First-principles data

Task: estimate the r²SCAN+SOC result for the (110) surface of RhZn (Pm-3m) (14.7 Å film).
Answer: work function Φ 4.85 eV

Q: What does HSE give for monoclinic In₂GaAlNP₃ (Cm)?
A: The computed energy band gap is 0.18 eV.

Task: estimate the r²SCAN+SOC result for neutral Al_Ru (next to 4 Al, 1 Nb and 3 Ti) in trigonal Ti₂NbRu₆Al₃ (P3̄m1) (calculated in a cell of 36 atoms).
Answer: density of electronic states g(E) within roughly 0.4 eV on either side of the Fermi level 0.447 states/eV per atom

Q: What does r²SCAN give for Ge_As (4-fold site) in monoclinic CdAs₄ (P2₁/c) (1/24 substitution)?
A: The ΔE_sub is 0.59 eV.

Task: estimate the HSE result for the (10-10) surface of In2S3 (R-3c) (7.6 Å film).
Answer: surface energy 0.22 J m-2

Task: estimate the HISS+SOC result for a thin (001)-oriented layer of ScNbGe (≈7-Å-thick layer with the outermost Sc substituted by Sb, indices in the ordered crystal's lattice basis) (remark: doubtful).
Answer: density of electronic states g(E) within roughly 0.2 eV on either side of the Fermi level 0.279 states/eV per atom

Q: What does WC give for orthorhombic CSiGe₂ (Pmn2₁) (remark: doubtful: it includes the strain energy of another functional's geometry)?
A: The formation energy from the elements is 0.33 eV/atom.

Q: What does M05-2X give for Sn_Sb in rhombohedral Sr₂SbBr (R3̄m) (1/7 substitution) (remark: doubtful)?
A: The computed widest band gap in the vicinity of the Fermi level is 2.707 eV and the computed energy gap between occupied and unoccupied states is 2.707 eV.

Task: estimate the GGA-PBEsol result for Al_Ga (site 4 of 8) in monoclinic ordered GaAs₀.₅Sb₀.₅ (Cm) (1/24 substitution).
Answer: ΔE_sub -0.01 eV

Q: What does EAM (force field) give for the (1 0 0) face of monoclinic Pt₃Pd₇ (C2/m) (6.9-Å-thick slab)?
A: The surface energy is 2.30 J m-2.

Q: What does HSE give for a 2D sheet of trigonal Mg₂MnI₆ (P3̄1m) (2-layer)?
A: The electron affinity χ is 2.85 eV.

Q: What does GGA-PBEsol give for Mo_Sc (next to 5 As and 1 Te) in orthorhombic Sc₄As₃Te (Cmmm) (1/16 substitution)?
A: The density of electronic states g(E) within roughly 0.4 eV on either side of the Fermi level is 0.348 states/eV per atom.

Task: estimate the rVV10 result for a 2D sheet of monoclinic HfZr₂Se₃Te₃ (Cm) (1-layer-thick film).
Answer: density of electronic states g(E) within roughly 0.2 eV on either side of the Fermi level 0.225 states/eV per atom

Q: What does GGA-PBEsol give for neutral Cuᵢ in triclinic H₂CuFe₂As₂O₁₀ (P1̄) (calculated in a cell of 34 atoms) (remark: not the ground state; doubtful)?
A: The computed widest band gap in the vicinity of the Fermi level is 0.309 eV and the computed energy gap between occupied and unoccupied states is 0.000 eV.

Q: What does GGA-PBEsol give for Y_Zr in polar orthorhombic ZrO₂ (1/8 substitution)?
A: The net magnetic moment of the simulation cell (spin only) is 0.983 μ_B and the largest local spin magnetic moment μ_spin is 0.133 μ_B.

Task: estimate the GGA-PBEsol result for Co_Pd (next to 8 Pd and 4 Ti) in tetragonal ScTiPd₆ (P4/mmm) (1/24 substitution).
Answer: degree of spin polarisation around EF -20.27 % and largest local spin magnetic moment μ_spin 1.562 μ_B

Q: What does WC give for orthorhombic ZnSn₄ (Ccce) (remark: doubtful)?
A: The density of electronic states g(E) within roughly 0.2 eV on either side of the Fermi level is 0.397 states/eV per atom.

Task: estimate the LDA result for the (1 0 0) face of tetragonal SrYSb (I4/mmm) (9.5-Å-thick slab) (remark: doubtful: it includes the strain energy of another functional's geometry).
Answer: surface energy 0.98 J m-2

Task: estimate the optB88-vdW result for hexagonal Ca₃AuIn₃Ge₂ (P6̄2m) (remark: doubtful: it includes the strain energy of another functional's geometry).
Answer: formation energy from the elements -0.64 eV/atom

Q: What does r²SCAN give for the (101̄0) face of trigonal BaMg₂FeH₈ (P3̄m1) (11.7-Å-thick slab)?
A: The electron affinity χ is 2.09 eV.

Task: estimate the rVV10 result for VSn3SSe7 (Cm).
Answer: formation energy from the elements -0.37 eV/atom

Q: What does HSE give for the (101̄0) face of hexagonal Sc₂AuAl₃ (P6₃/mmc) (9.3-Å-thick slab) (remark: doubtful: it includes the strain energy of another functional's geometry)?
A: The surface energy is 1.35 J m-2.

Q: What does HSE give for neutral v_Ga in orthorhombic Y₅Ga₂Sn (Fmmm) (calculated in a cell of 32 atoms)?
A: The density of electronic states g(E) within roughly 0.4 eV on either side of the Fermi level is 0.734 states/eV per atom.

Q: What does PET-MAD-S 1.6 (machine-learned potential) give for Cl_Te in monoclinic Hg₃Se₂Te (Cc) (1/6 substitution)?
A: The ΔE_sub is -0.84 eV.